NaLiSnF<sub>6</sub> [No. 149]; r2SCAN meta-GGA; formation energy: -2.9 eV per atom